First-principles data

## α-cristobalite SiO2(101) with 4.9 single silanols per nm², etch step (*O)3Si(CF3) + H2O(g) → (*O)2Si(CF3)(OH) + *OH (H2O breaking the Si-O back bond), 1.63 nm² cell
transition-state theory on HSE06-D3(BJ)//r²SCAN+rVV10 with a ωB97M-V cluster correction results
remark: r2SCAN+rVV10 missed its lab check on barriers; a higher saddle may lie on the way
base-10 logarithm of the reaction rate in s⁻¹ per unoccupied site, starting from the gaseous reactant at 1 Torr and 25 °C: -15.0
base-10 logarithm of the reaction rate in s⁻¹ per unoccupied site, starting from the gaseous reactant at 1 Torr and 250 °C: -7.8
base-10 logarithm of the reaction rate in s⁻¹ per unoccupied site, starting from the gaseous reactant at 1 Torr and 600 °C: -3.8
log10(k/s⁻¹) for barrier crossing from the adsorbed state at 25 °C: -12.0
log10(k/s⁻¹) for barrier crossing from the adsorbed state at 250 °C: -1.6
log10(k/s⁻¹) for barrier crossing from the adsorbed state at 600 °C: 3.9

## H/Si(110) surface, H-covered everywhere but the reaction site, reaction SiHCl3(g) → SiCl3* + H* (dissociative adsorption) at two top atoms that surface each other across a trough (bare Si and bare Si), 1.25 nm² simulation cell
transition-state theory on r²SCAN+rVV10 results
remark: this method missed its lab check on barriers
log₁₀ of the rate of crossing the barrier from the gas, per free site, in s⁻¹, at p = 1 Torr and T = 400 °C: 2.3
log₁₀ of the rate of crossing the barrier from the gas, per free site, in s⁻¹, at p = 1 Torr and T = 600 °C: 2.3
log₁₀ of the rate of crossing the barrier from the gas, per free site, in s⁻¹, at p = 1 Torr and T = 800 °C: 2.4
log₁₀ of the rate of crossing the barrier from the gas, per free site, in s⁻¹, at p = 1 Torr and T = 1000 °C: 2.4
log10(k/s⁻¹) from the adsorbed state at 400 °C: 11.1
log10(k/s⁻¹) from the adsorbed state at 600 °C: 11.5